[r²SCAN] Ti2Be2Ga (space group Cmmm): volume = 13 Å³/atom